- Ni_1 on Co(0001): RPBE shortest adatom–Co bond length at the saddle point of the hop with the lowest activation energy 2.27 Å, adatom z coordinate at the saddle point of the easiest hop, with the clean surface's topmost atom at z = 0 1.81 Å, Bader charge at the transition state of the lowest-barrier hop -0.04 e, unsigned Hirshfeld spin moment of the adatom in the transition state for the easiest hop 0.94 Bohr magnetons